First-principles data

- Na2NiSi4O10 [P-1]: r2SCAN+U volume per atom 12.6 Å^3/atom
- CsNa2LiH4 [Cmcm]: DFT-r2SCAN volume per atom 16.8 Å^3/atom
- ScI2Cl [C2/m]: r2SCAN+rVV10 volume per atom 35.5 Å^3/atom
- Ta2NbS6 [C2/m]: r2SCAN+rVV10 volume per atom 20.0 Å^3/atom
- Cu3Mn5Cl16 [Cm]: r2SCAN+U volume per atom 22.2 Å^3/atom
- BaCoNb2O8 [P-1]: r2SCAN+U volume per atom 14.7 Å^3/atom
- Ba2Pt4AuIn3 [P-4m2]: DFT-r2SCAN volume per atom 24.1 Å^3/atom
- CuCoMnTe3 [P21/m]: r2SCAN+rVV10 volume per atom 23.7 Å^3/atom